Simulation summary

Calculations on Zr4Ru7Ge6 (Im-3m) with r2SCAN+D3(BJ)-ATM yield a density of states N(E) averaged over approximately EF ± 0.4 eV of 0.503 states/eV per atom. Calculations on RuCuSn4 (Fmmm) with r2SCAN+rVV10 yield a density of states N(E) averaged over approximately EF ± 0.4 eV of 0.365 states/eV per atom. With PBEsol, we obtain for GaSn2Bi (I-42d) a density of states N(E) averaged over approximately EF ± 0.4 eV of 0.180 states/eV per atom, an arithmetic mean of the Voigt and Reuss shear moduli of 18.21 GPa, a VRH Young's modulus of 47.59 GPa, an elastic stiffness c11 of 57.68 GPa, an elastic stiffness c12 of 32.70 GPa and an elastic stiffness c13 of 32.46 GPa. Calculations on Ca3Ga3Si (P-1) with PBEsol yield a density of states N(E) averaged over approximately EF ± 0.4 eV of 0.521 states/eV per atom.